DFT results

rev-vdW-DF2 gives Mo(C6H6)2 adsorbed on Mo(321) precovered with 10.8 O per nm² (1.67 nm² cell) (remark: this method missed its lab check on clean surfaces; includes a transfer of charge that depends on the cell, and is probably overstated; an adsorbed state may be short-lived; it may split as it lands; an adsorbate's ring lies on the surface, and has nearly left its metal; it binds differently on the clean surface) an E$_{ads}$ − E$_{ads}$(clean surface), positive if weaker of 3.82 eV.